Computed values

the Fe3Si4 (010) surface (space group C2/m, no. 12) (3.6 Å slab) was studied in HISS, where its calculated band gap equals 0.00 eV.